Computed values

Within HSE06 (relaxed in HSE06) + transition-state theory with r2SCAN prefactors, O-vacancy defect in amorphous InGaZnO4 (168-atom cell, configuration 4) (remark: a learned potential made the glass; not checked against measurements) is found to have a log10 of the effective defect diffusivity in cm²/s at 100 °C, Fermi level at the conduction band minimum, including trapping at charge 0 of -21.3, a log10 of the effective defect diffusivity in cm²/s at 200 °C, Fermi level at the conduction band minimum, including trapping at charge 0 of -17.0, a log10 of the effective defect diffusivity in cm²/s at 300 °C, Fermi level at the conduction band minimum, including trapping at charge 0 of -14.2 and a log10 of the effective defect diffusivity in cm²/s at 400 °C, Fermi level at the conduction band minimum, including trapping at charge 0 of -12.3.
O-site vacancy in amorphous quaternary In–Ga–Zn–O, In:Ga:Zn = 4:1:1 (174-atom cell, configuration 6) was studied in DD-PBE0 + transition-state theory with r2SCAN prefactors (remark: a learned potential made the glass; not checked against measurements), where its log10 of the effective defect diffusivity in cm²/s at 200 °C, Fermi level at the conduction band minimum, including trapping at charge 0 equals -11.7, its log10 of the effective defect diffusivity in cm²/s at 300 °C, Fermi level at the conduction band minimum, including trapping at charge 0 equals -9.9 and its log10 of the effective defect diffusivity in cm²/s at 400 °C, Fermi level at the conduction band minimum, including trapping at charge 0 equals -8.7.
an O vacancy in amorphous Ga-Zn oxide (Ga:Zn = 1:1) (162-atom sample no. 8) was studied in HSE06 (relaxed in HSE06) + transition-state theory with r2SCAN prefactors (remark: a learned potential made the glass; not checked against measurements), where its log10 of the effective defect diffusivity in cm²/s at 100 °C, Fermi level at the conduction band minimum, including trapping at charge 0 equals -30.3, its log10 of the effective defect diffusivity in cm²/s at 200 °C, Fermi level at the conduction band minimum, including trapping at charge 0 equals -23.8, its log10 of the effective defect diffusivity in cm²/s at 300 °C, Fermi level at the conduction band minimum, including trapping at charge 0 equals -19.6 and its log10 of the effective defect diffusivity in cm²/s at 400 °C, Fermi level at the conduction band minimum, including trapping at charge 0 equals -16.7.
a-In-Ga-Zn-O (In:Ga:Zn = 1:3:2) containing an H_i defect (168-atom cell, configuration 1) was studied in DD-PBE0 + transition-state theory with r2SCAN prefactors (remark: a learned potential made the glass; the activation energy is too high, to judge by measurements), where its log10 of the effective defect diffusivity in cm²/s at 100 °C, Fermi level at the conduction band minimum, including trapping at charge -1 equals -22.3, its log10 of the effective defect diffusivity in cm²/s at 200 °C, Fermi level at the conduction band minimum, including trapping at charge -1 equals -17.9, its log10 of the effective defect diffusivity in cm²/s at 300 °C, Fermi level at the conduction band minimum, including trapping at charge -1 equals -14.9 and its log10 of the effective defect diffusivity in cm²/s at 400 °C, Fermi level at the conduction band minimum, including trapping at charge -1 equals -12.9.